Simulation summary

* NiAl(110) with 4.3 Br per nm² on the terrace, etch step *NiBr + *Br → NiBr2(g) (the Ni is an adatom, and takes Br from the terrace), in-plane supercell area: 0.92 nm2: r2SCAN+rVV10 (remark: a structure isn't fully relaxed) q_Bader(Al, reacting atom) at the TS 1.79 e, q_Bader(Br, reacting atom) at the TS -0.67 e
* clean AlN(10-10), reaction NH3(g) → NH2* + H* (dissociative adsorption; NH2 goes to the Al atom and H to the N atom) at two top atoms that face each other across a trough (bare Al and bare N), 1.23 nm² cell: r2SCAN+rVV10 Bader charge of reacting Al (TS) 2.50 e, Bader charge of reacting H (TS) 0.50 e
* α-cristobalite SiO2(101) with 4.9 single silanols per nm², reaction O-AlMe2* + O3 → O-AlMe(OOOMe)* (oxidant's insertion; following O-H* + AlMe3 → O-AlMe2* + CH4; the grafted Al is bonded to one O and one OH of the surface), 1.63 nm² cell: r2SCAN+rVV10 Bader charge of reacting Al (TS) 2.46 e, Bader charge of reacting C (TS) -0.35 e